Computed values

Within strained cells' levels (r2SCAN, without spin-orbit coupling), Ga6LiSi (R-3m, rhombohedral) (temperature: 900, bands: hse06, carriers: holes, doping: 19) is found to have a hole deformation potential of 1.6 eV. AgSe (Pbca, orthorhombic) (temperature: 300, bands: hse06, carriers: holes, doping: 19) was studied in strained cells' levels (r2SCAN, without spin-orbit coupling), where its hole deformation potential equals 3.3 eV. Fe2TiSi (Fm-3m) (temperature: 900, bands: hse06, carriers: holes, doping: 19) was studied in strained cells' levels (r2SCAN, without spin-orbit coupling), where its hole deformation potential equals 1.6 eV. SnSe2 (I-42d, tetragonal) (temperature: 900, bands: hse06, carriers: holes, doping: 19) was studied in strained cells' levels (r2SCAN, without spin-orbit coupling), where its hole deformation potential equals 1.7 eV. Within strained cells' levels (r2SCAN, without spin-orbit coupling), Au3Sc3Sb4 (I-43d, cubic) (temperature: 600, bands: hse06, carriers: holes, doping: 19) is found to have a hole deformation potential of 0.6 eV. Within strained cells' levels (r2SCAN, without spin-orbit coupling), PtSr2As2 (Cmc2_1, orthorhombic) (temperature: 600, bands: hse06, carriers: holes, doping: 19) is found to have a hole deformation potential of 1.8 eV. ScCdCuTl2Te4 (P3m1, trigonal) (temperature: 600, bands: hse06, carriers: holes, doping: 19) was studied in strained cells' levels (r2SCAN, without spin-orbit coupling), where its hole deformation potential equals 2.7 eV. Within strained cells' levels (r2SCAN, without spin-orbit coupling), SiAsTe3 (R-3, rhombohedral) (temperature: 600, bands: hse06, carriers: holes, doping: 19) is found to have a hole deformation potential of 2.1 eV.